C17H10FN3O2 (P-1) by rVV10 -> longest F bond length in the first coordination shell 1.380 Å
CdF2 (Pnma), +1% biaxial strain in the (010) plane by HSE06 hybrid DFT -> longest F bond length in the first coordination shell 2.351 Å, perpendicular strain ε⊥ along the (010) normal -0.851 %
CF4 (C2/c), at 2 GPa by r2SCAN+D3(BJ) -> longest F bond length in the first coordination shell 1.323 Å, change in cell volume -14.11 %
monoclinic Ga2F3 (C2/m, no. 12), pressure: 4 GPa by HSE06 hybrid DFT -> longest F bond length in the first coordination shell 2.384 Å, change in cell volume -7.207 %
orthorhombic Ag5PO4F2 (Amm2, no. 38) by HSE06 hybrid DFT -> longest F bond length in the first coordination shell 2.625 Å
monoclinic In2F3 (C2/m, no. 12), (001) biaxial strain, ε = +1.5% by HSE06 hybrid DFT -> longest F bond length in the first coordination shell 2.922 Å, perpendicular strain ε⊥ along the (001) normal -1.820 %
CClF3 (Cmc21), at 1 GPa by HSE06+D3 -> longest F bond length in the first coordination shell 1.333 Å, change in cell volume -10.41 %
orthorhombic F (fluorine) (Fmmm, no. 69), pressure: 2 GPa by HSE06+D3 -> longest F bond length in the first coordination shell 1.388 Å, change in cell volume -17.38 %
monoclinic XeC2O4F2 (C2/m, no. 12), pressure: 1.5 GPa by rVV10 -> longest F bond length in the first coordination shell 2.055 Å, change in cell volume -9.039 %
CBr3F (Pnma) by r2SCAN+D3(BJ) -> longest F bond length in the first coordination shell 1.337 Å
C2H8FN4O4P (Cc), -1% uniaxial strain along [001] by HSE06+D3 -> longest F bond length in the first coordination shell 1.572 Å, average Poisson strain 0.254 %
Na3TaF8 (C2/c), +2% biaxial strain in the (100) plane by r2SCAN meta-GGA -> longest F bond length in the first coordination shell 2.542 Å, perpendicular strain ε⊥ along the (100) normal -1.432 %
monoclinic KBe2F5 (C2, no. 5), ε_[001] = +0.5%, uniaxial by HSE06 hybrid DFT -> longest F bond length in the first coordination shell 1.573 Å, average Poisson strain -0.060 %
monoclinic MgVF6 (C2/m, no. 12), (100) biaxial strain, ε = +1% by r2SCAN meta-GGA -> longest F bond length in the first coordination shell 1.978 Å, perpendicular strain ε⊥ along the (100) normal -0.209 %
AsOF (Cc), +2% biaxial strain in the (100) plane by HSE06+D3 -> longest F bond length in the first coordination shell 1.778 Å
Cs2HfF4Br2 (C2/m), +2% biaxial strain in the (001) plane by r2SCAN meta-GGA -> longest F bond length in the first coordination shell 1.974 Å, perpendicular strain ε⊥ along the (001) normal -1.663 %